DFT-r2SCAN run on Mg2CdZnO4 (space group Cm), -0.5% biaxial strain in the (001) plane finished: lattice constant a = 11.99 Å, lattice constant b = 3.325 Å, lattice constant c = 5.802 Å, density = 4.713 g/cm³, mean distance to the nearest neighbour = 1.989 Å, shortest distance from Cd to its first shell of neighbours = 2.141 Å
DFT-r2SCAN run on In5GaP5Sb (space group Pmm2) finished: lattice constant a = 4.193 Å, lattice constant b = 4.194 Å, lattice constant c = 17.86 Å, density = 4.865 g/cm³, mean distance to the nearest neighbour = 2.548 Å
DFT-r2SCAN run on orthorhombic CoTa₅ (space group Cmmm, orthorhombic) finished: lattice constant a = 4.510 Å, lattice constant b = 9.966 Å, lattice constant c = 4.495 Å, density = 15.84 g/cm³, mean distance to the nearest neighbour = 2.754 Å
DFT-r2SCAN run on rhombohedral Sr₂AsBr (space group R-3m, rhombohedral), +2.4% biaxial strain in the (0001) plane finished: lattice constant a = 4.662 Å, lattice constant c = 21.77 Å, density = 4.014 g/cm³, mean distance to the nearest neighbour = 3.178 Å, shortest distance from Sr to its first shell of neighbours = 3.102 Å, longest distance from Sr to its first shell of neighbours = 3.405 Å